Computed values

At the r2SCAN+rVV10 level, Ba<sub>6</sub>SbS<sub>4</sub> (Cmcm) shows a number of electrons per f.u. not assigned to any atom of 0.15.